First-principles data

Compound & System & Functional & Remark & Result \\
\hline
gas-phase reaction SiBr4 + HI → SiBr3I + HBr & - & CCSD(T)//ωB97X-D3(BJ) & - & reaction enthalpy at 298 K 9.9 kJ/mol \\
fluorinated α-Al2O3(0001), with 10.2 F per nm² & reaction Al* + 3 F* + H(Me2amd)(g) → Al vacancy + AlF2(Me2amd)(g) + HF(g) (Me2amd = N,N'-dimethylacetamidinate) at a top Al atom (originally bonded to 3 F and 3 O), in a rebuilt form of the surface, 1.37 nm² cell & HSE06-D3(BJ)//r²SCAN+rVV10 & r2SCAN+rVV10 missed its lab check on which materials etch; the starting site has a lower form; the surface has many rebuilt forms, and lower ones may exist & overall reaction energy per atom removed 4.06 eV \\